Calculations on tetragonal BaGaN [#129] with r2SCAN, harmonic yield a lowest optical phonon at Γ (negative if imaginary) by r2SCAN of -21 cm⁻¹, a highest phonon at Γ without the LO shift by r2SCAN of 680 cm⁻¹, a lowest phonon among the waves that double the cell (negative if imaginary) by r2SCAN of -36 cm⁻¹, a most imaginary phonon (negative, or 0 if there is none) by r2SCAN of -36 cm⁻¹ and a top of the phonon spectrum by r2SCAN of 688 cm⁻¹.

Calculations on stannite Cu2ZnSiTe4 [I-42m] with r2SCAN, harmonic yield a lowest optical phonon at Γ (negative if imaginary) by r2SCAN of 57 cm⁻¹, a highest phonon at Γ without the LO shift by r2SCAN of 347 cm⁻¹, a lowest phonon among the waves that double the cell (negative if imaginary) by r2SCAN of 41 cm⁻¹, a most imaginary phonon (negative, or 0 if there is none) by r2SCAN of 0 cm⁻¹, a top of the phonon spectrum by r2SCAN of 353 cm⁻¹ and a mean phonon frequency by r2SCAN of 146 cm⁻¹.